Computed values

Within hybrid DFT (HSE06), the complex formed by a nitrogen-on-oxygen substitution and a boron-on-silicon substitution (N_O–B_Si) in alpha-quartz SiO2 (charge +1, spin 1/2, about C1 symmetry, nucleus: N with 1 O at 1.33 Å, 1 B at 1.54 Å and 1 Si at 1.89 Å, part of the defect and with the most spin) is found to have a p-orbital spin population in the atom's PAW sphere of 0.460 electrons.

Within hybrid DFT (HSE06), an iron-on-hafnium substitution (Fe_Hf) in monoclinic HfO2 (space group P21/c, No. 14) (charge -1, spin 5/2, about C1 symmetry, nucleus: O with 1 Fe at 1.96 Å and 2 Hf at 2.02 to 2.11 Å, 1.96 Å from the atom with the most spin) is found to have a p-orbital spin population in the atom's PAW sphere of 0.114 electrons.

An oxygen divacancy (V_O–V_O) in α-Al2O3 (charge -1, spin 1/2, about Ci symmetry, nucleus: O with 4 Al at 1.84 to 1.97 Å, 3.04 Å from the atom with the most spin, mean of 2 alike) was studied in hybrid DFT (HSE06), where its p-orbital spin population in the atom's PAW sphere equals 0.007 electrons.